LDA run on orthorhombic Nb2CS (Pmc21), at 4.5 GPa finished: near-Fermi-level density of states (DOS, window half-width ≈ 0.2 eV) = 0.281 states/eV per atom